First-principles data

Q: What does HSE06 give for LaGaTeSe (space group Pm)?
A: The calculated Eg is 1.06 eV.

Task: estimate the rev-vdW-DF2 result for ZrTiSnS6 (zirconium titanium tin sulfide) (space group P3m1).
Answer: formation enthalpy -1.20 eV per atom

Task: estimate the PBEsol result for TaMoCo4Al2 (space group P4/mmm) (-1.5% biaxial strain in the (001) plane).
Answer: ε⊥ (normal to the (001) plane) 2.329 %

Q: What does HSE06+D3(BJ) give for VSeS (space group Pm) (spins alternating (001) planes)?
A: The highest spin moment of any atom is 1.427 μ_B.

Q: What does BEEF-vdW give for AlTe (aluminum telluride) (space group Fm-3m)?
A: The V/N is 25.6 Å³ per atom.

Task: estimate the rMS-RPBEl result for Hf6SnBi2 (space group P-6) (remark: doubtful: it includes the strain energy of another functional's geometry).
Answer: relative energy vs. the P-62m ordering with 50% heteroatomic pairs 28.57 meV/atom

Q: What does AM05+SOC give for the Nb-Co compound Nb3Co (space group P4/mmm) (on the lattice of Nb3Ru)?
A: The density of electronic states g(E) within roughly 0.2 eV on either side of the Fermi level is 0.892 states/eV per atom, the highest spin moment of any atom is 1.062 μ_B and the maximum absolute site-resolved orbital moment m_orb is 0.064 μ_B.

Q: What does r2SCAN give for the Ca-Ag-Pt compound Ca2AgPt3 (space group R-3m)?
A: The density of electronic states g(E) within roughly 0.2 eV on either side of the Fermi level is 0.517 states/eV per atom.

Q: What does r2SCAN give for Hf4Mo3 (space group R-3m)?
A: The V/N is 18.8 Å³ per atom.

Task: estimate the SevenNet-l3i5 (machine-learned potential) result for the Pd-Ni-Au-In compound PdNi2Au2In (space group P3m1).
Answer: V/N 15.9 Å³ per atom

Task: estimate the PET-OMAD-S (machine-learned potential) result for the La-Ag-Ga compound La2AgGa (space group Fm-3m) (on the lattice of La2AgSi).
Answer: second-order elastic constant C11 60.70 GPa, second-order elastic constant C12 62.37 GPa and second-order elastic constant C44 22.35 GPa

Q: What does SOGGA give for Ga2Se2Te (space group I41md) (+1.5% biaxial strain in the (001) plane, other dimensions held)?
A: The reciprocal of the direction-averaged inverse hole effective mass is 0.385 mₑ, the E_strained − E_unstrained is 2.130 meV/atom and the mean in-plane stress σ∥ (positive = tensile) is 0.936 GPa.